Crystal	Space group	System	Functional	Remark	Result	observed
C₆H₄Br₂O₂Se	Pc	pressurized to 0.5 GPa	HSE06+D3(BJ)	-	calculated smallest direct gap 4.092 eV	-
Ga₄NP₂As	Cm	-	HSE12	-	calculated smallest direct gap 0.714 eV	-
HfTiO4	P-421m	+0.5% biaxial strain in the (001) plane	HSE	-	calculated smallest direct gap 4.021 eV	-
Ge₂N₂O	Cmc2₁	strained +1.12% in shear between [100] and [010]	HSE	-	calculated smallest direct gap 4.605 eV; energy relative to the unstrained cell 0.276 meV/atom; shear stress 0.563 GPa	-
ZrTeS2	Pm	-	HSE06+D3(BJ)	doubtful	calculated smallest direct gap 0.655 eV	-
NiPbBr₆	R3̄	-	GGA-PBEsol	doubtful: the gap is so narrow that the bands may be crossed or inverted	calculated smallest direct gap 0.277 eV	-
ordered Zn₀.₂Mg₀.₈S₀.₄Se₀.₆	I4̄m2	-	HSE	-	calculated smallest direct gap 3.626 eV	-
ordered RuSi₀.₇₅Ge₀.₂₅	R3	+1.2% uniaxial strain parallel to [11̄00]	PBEsol+SOC	doubtful: the gap is so narrow that the bands may be crossed or inverted	calculated smallest direct gap 0.231 eV	-
ordered Ge₀.₄Sn₀.₆S₀.₄Se₁.₆	P3m1	keeping the Zr₂Sn₃S₂Se₈ lattice	HSE06+D3	-	calculated smallest direct gap 1.036 eV	-
ordered Ga₀.₅Al₀.₅P₀.₅As₀.₅	Pmm2	(100)-plane biaxial strain: +2.25%	QSGW	-	calculated smallest direct gap 2.167 eV	-
C₄H₅BrN₂O	P1̄	pressurized to 3 GPa	r2SCAN+D4	-	calculated smallest direct gap 3.753 eV	-
ordered In₀.₅Al₀.₅P₀.₅As₀.₅	P3m1	-	r²SCAN	-	calculated smallest direct gap 1.337 eV	-
LiLuF4	P2/c	-	GGA-PBEsol	-	calculated smallest direct gap 6.856 eV	LiLuF4 (scheelite, I41/a): band gap 11.0 eV
C18H14O2Se2	P-1	-0.75% biaxial strain in the (010) plane	GW (G0W0 from HSE06)	-	calculated smallest direct gap 2.542 eV	-
TlYbF₃	Pm3̄m	-	HLE17	4f levels left out	calculated smallest direct gap 5.839 eV	-
Sr₂BiNbO₆	C2/m	-	HSE	-	calculated smallest direct gap 3.122 eV	-
BaGe₃O₄	P6̄2c	-	r2SCAN+rVV10	-	calculated smallest direct gap 2.470 eV	-
CdBH₅	C2/c	-	DD-PBE0	-	calculated smallest direct gap 4.369 eV	-
gamma-lead tetragermanate	-	-	HSE	-	calculated smallest direct gap 5.401 eV; shear modulus (Hill average) 51.31 GPa; Young's modulus (Hill average) 133.8 GPa; Poisson's ratio (Hill average) 0.303; longitudinal speed of sound in a polycrystal 5.530 km/s; transverse speed of sound in a polycrystal 2.938 km/s	-
PbCd₄Se₅	Imm2	-	HSE12	-	calculated smallest direct gap 2.425 eV	-
C2As2F12N2Te4	P21/c	-	HSE06+D3(BJ)	-	calculated smallest direct gap 2.095 eV	-
C₈H₆N₂O₂S₄	P1̄	pressurized to 1.5 GPa	HISS	-	calculated smallest direct gap 2.010 eV; hole mass (harmonic mean over directions) 0.616 m_e	-
SnBrI	Pnma	-	evGW0@PBEsol	-	calculated smallest direct gap 3.393 eV	-
Cu₂HgGa₂S₅	Cm	keeping the Cu₂HgIn₂S₅ lattice	HSE	-	calculated smallest direct gap 0.891 eV	-